With PET-OMat-S (machine-learned potential), we obtain for orthorhombic manganese osmium silicide Mn₂OsSi [Pmmm] (lattice parameters set to Mn₂FeSi values) a frequency of the lowest Γ-point optical mode (negative values denote imaginary frequencies) of 124.4 cm⁻¹. Calculations on Ga5AlN2Sb4 [P3m1] with rSCAN yield a DOS within ~0.4 eV of E_F of 0.135 states/eV per atom. Calculations on orthorhombic cobalt aluminum fluoride CoAlF₅ [Immm] with r2SCAN yield a frequency of the lowest Γ-point optical mode (negative values denote imaginary frequencies) of 25.76 cm⁻¹. Calculations on monoclinic MgCd₂ZnSSe₃ [Pm] with HSE06 yield a Zn-site bond length averaged over the 4 nearest neighbours of 2.482 Å.